{"compound": "aqueous oxidation of the Si-Si bond of SiH2(NH2)-SiH3 (a cluster model of silicon-rich nitride) by HO2⁻", "system": "microsolvated by 3 additional H2O, c(etchant) = 1 mol/L, oxidation in multiple steps", "method": "r²SCAN-D4/SMD//B3LYP-D4", "remark": "this method missed its lab check", "Gibbs energy of the reactant complex relative to the separated reactants (25 °C) [kJ/mol]": 13.2, "Gibbs energy of the first transition state relative to the separated reactants (Si-O forms, 25 °C) [kJ/mol]": 27.6, "Gibbs energy of the first intermediate relative to the separated reactants (with the bond whole, 25 °C) [kJ/mol]": 16.9, "Gibbs energy of the second transition state relative to the separated reactants (Si-O forms and Si-O breaks, 25 °C) [kJ/mol]": 39.1, "Gibbs energy of the second intermediate relative to the separated reactants (adduct, 25 °C) [kJ/mol]": 0.6, "Gibbs energy of the third transition state relative to the separated reactants (Si-O forms, Si-Si breaks and O-O breaks, 25 °C) [kJ/mol]": -3.0}
{"compound": "the reaction NH3* + I* → NH2* + HI* on Al/Cu-terminated η2-CuAl(001) (axes b < c < a)", "method": "harmonic transition-state theory on RPBE//rev-vdW-DF2", "remark": "a lower minimum lies just before the saddle", "log10 of the forward rate constant in s⁻¹ (200 °C, per site at unit coverages)": -4.4, "log10 of the forward rate constant in s⁻¹ (300 °C, per site at unit coverages)": -1.2, "log10 of the forward rate constant in s⁻¹ (400 °C, per site at unit coverages)": 1.1}
{"compound": "non-crystalline In–Ga–Zn oxide with [In]:[Ga]:[Zn] = 5:1:3", "system": "O atom (bonded to 2 In and 2 Zn at 1.90 to 2.18 Å), quenched structure 6, no defects", "method": "r²SCAN with semicore states", "remark": "such values missed their lab check; a learned potential made the glass", "quadrupole coupling C_Q of ¹⁷O [MHz]": 1.19}
{"compound": "pseudomorphic Al0.25Ga0.75N on GaN(0001)", "system": "Ga atom (bonded to 3 N at 1.88 Å; 2.0 Å from the defect's centre; 6.0 Å into the GaN from the interface at the N face (000-1) of GaN) at interstitial H (charge +1; 5.0 Å into the GaN from the interface at the Ga face (0001) of GaN) in a stack", "method": "PBEsol ΔSCF on HSE06 geometries", "remark": "atoms' shifts narrowly missed their lab check; one small model of the interface; the alloy is an ordered stand-in", "core-level Ga 2p binding-energy shift (relative to the same atom without the defect) [eV]": 1.04, "initial-state part of the Ga 2p shift (relative to the same atom without the defect) [eV]": 1.20, "final-state (screening) part of the Ga 2p shift (relative to the same atom without the defect) [eV]": -0.16}
{"compound": "bare CoSi2(111), ending in a Si-Co-Si trilayer", "system": "I atom (bonded to Hf, and to Co and Si of the surface; one of 2 alike) of intact adsorbed HfI4, coverage 0.91 per nm²", "method": "r²SCAN on r²SCAN+rVV10 geometries", "remark": "at best metastable, as a reacted form is lower", "Bader charge of I (ground state) [e]": -0.34, "Bader charge of I (with the core hole, counting its charge) [e]": 0.02, "adsorbate's gain of Bader electrons with the core hole (which overstates the charge transfer)": 0.74}
{"compound": "gas-phase silylation ScCp2Cl + SiH4 → Sc(SiH3)CpCl + CpH", "method": "transition-state theory with Eckart tunneling on PW6B95-D3(BJ)//ωB97X-D3(BJ)", "remark": "not checked against measurements", "log10 of the rate constant in cm³ molecule⁻¹ s⁻¹ (100 °C, high-pressure limit)": -38.0, "log10 of the rate constant in cm³ molecule⁻¹ s⁻¹ (200 °C, high-pressure limit)": -31.5, "log10 of the rate constant in cm³ molecule⁻¹ s⁻¹ (300 °C, high-pressure limit)": -27.2, "log10 of the rate constant in cm³ molecule⁻¹ s⁻¹ (400 °C, high-pressure limit)": -24.5}
{"compound": "AlN(0001) surface with three F atoms per four surface Al atoms", "system": "Cl atom (bonded to Si, and to Al of the surface) of intact adsorbed SiMe3Cl, coverage = 1.00/nm2", "method": "r²SCAN ΔSCF on r²SCAN+rVV10 geometries", "remark": "not checked against measurements; the slab has an unscreened polarization field; at best metastable, as a reacted form is lower; a bond of the surface opens", "core-level Cl 2p3/2 binding-energy shift (relative to Cl bonded to Si in gaseous SiMe3Cl) [eV]": 1.33, "initial-state part of the Cl 2p3/2 shift (relative to Cl bonded to Si in gaseous SiMe3Cl) [eV]": 2.74, "final-state (screening) part of the Cl 2p3/2 shift (relative to Cl bonded to Si in gaseous SiMe3Cl) [eV]": -1.41}
{"compound": "Si-N bond breaking by HF(aq) in SiCN modeled as a SiF3-NHSi(CH3)3 cluster", "system": "3 additional explicit H₂O, etchant at 1 mol L⁻¹, associative reaction path", "method": "PBE0-D3(BJ)/SMD//B3LYP-D4", "remark": "this method missed its lab check", "Gibbs energy of the reactant complex relative to the separated reactants (25 °C) [kJ/mol]": 28.0, "Gibbs energy of the first transition state relative to the separated reactants (Si-F forms and 2 H transfers, 25 °C) [kJ/mol]": 35.8, "Gibbs energy of the first intermediate relative to the separated reactants (adduct, 25 °C) [kJ/mol]": 9.4, "Gibbs energy of the second intermediate relative to the separated reactants (adduct, 25 °C) [kJ/mol]": -22.5, "Gibbs energy of the third transition state relative to the separated reactants (Si-O forms, 25 °C) [kJ/mol]": -7.3, "Gibbs energy of the third intermediate relative to the separated reactants (adduct, 25 °C) [kJ/mol]": -43.8}
{"compound": "hexagonal GeO2", "system": "defect pair of a substitutional aluminum impurity at the germanium site and a substitutional aluminum impurity at the germanium site, charge -1, spin 1/2, about C1 symmetry, nucleus: Ge with 4 O at 1.71 to 1.76 Å, 3.97 Å from the atom with the most spin", "method": "PBEsol on HSE06 geometries", "remark": "the isotropic part lacks core polarization", "isotropic ⁷³Ge hyperfine coupling a [MHz]": 3.21, "axial ⁷³Ge hyperfine coupling b (A∥ = a + 2b) [MHz]": -0.08}
{"compound": "elementary step SiI2OCH3* → SiIOCH3* + I* on the Si-terminated (210) surface of HfSi (cell with b < c < a)", "method": "harmonic transition-state theory on rev-vdW-DF2", "remark": "this method missed its lab check on barriers", "log10 of the forward rate constant in s⁻¹ (200 °C)": 12.5, "log10 of the forward rate constant in s⁻¹ (300 °C)": 12.7, "log10 of the forward rate constant in s⁻¹ (400 °C)": 12.8, "log10 of the backward rate constant in s⁻¹ (300 °C, per site at unit coverages)": 10.0}
{"compound": "cubic Cu", "space_group": "Fm-3m", "system": "foreign Co atom on the (111) crystal face, with respect to substitutional Co on a mid-terrace top-layer Cu site, unreconstructed stepped (332) surface with 11.7 Å wide terraces separated by close-packed, {111}-microfaceted B steps, one Co every 7.6 Å along the step direction", "method": "LDA on rescaled PBEsol geometries", "remark": "not checked against measurements", "site energy (in place of a step-edge Cu atom) [eV]": 0.26, "site energy (in place of a top-layer Cu atom at the step's foot) [eV]": -0.26, "site energy (attached to the step as an adatom, with the extra Cu atom at the bulk's energy) [eV]": 0.82, "site energy (as an adatom on the terrace, with the extra Cu atom at the bulk's energy) [eV]": 1.79}
{"compound": "non-crystalline In–Ga–Zn oxide with [In]:[Ga]:[Zn] = 1:1:2", "system": "O atom (bonded to 1 In and 2 Ga; 2.46 Å from the defect) at interstitial H (charge -1; as H on metal; nearest metals Zn at 1.6 Å, Ga at 1.8 Å, Zn at 2.9 Å, Ga at 3.0 Å and Ga at 3.3 Å)", "method": "HSE06 on r²SCAN geometries", "remark": "such values missed their lab check; a learned potential made the glass; usually not the lowest form at this charge; includes a lasting rearrangement of the glass", "quadrupole coupling C_Q of ¹⁷O [MHz]": 6.69}